r2SCAN+rVV10 gives CsCoPdF<sub>5</sub> (space group Imma, no. 74) a V/N of 15.8 A^3/atom.